Q: What does r²SCAN on HSE06 geometries give for C on the O site next to Mg on the Al site in alpha-aluminum oxide (space group R-3c, no. 167) (charge -1, spin 1, about C1 symmetry, nucleus: Al with 5 O at 1.85 to 2.00 Å and 1 C at 1.93 Å, 1.93 Å from the atom with the most spin) (remark: the isotropic part lacks core polarization)?
A: The a$_{iso}$(²⁷Al) is 20.1 MHz and the ²⁷Al dipolar hyperfine coupling b (A$_∥$ = a$_{iso}$ + 2b) is 4.82 MHz.

Q: What does HSE06 give for W on the Al site in aluminum nitride (charge -1, spin 2, about Cs symmetry, nucleus: Al with 4 N at 1.83 to 1.90 Å, 3.32 Å from the atom with the most spin, mean of 2 alike) (remark: sensitive to the k-mesh; the isotropic part lacks core polarization)?
A: The a$_{iso}$(²⁷Al) is 9.38 MHz and the ²⁷Al dipolar hyperfine coupling b (A$_∥$ = a$_{iso}$ + 2b) is 0.51 MHz.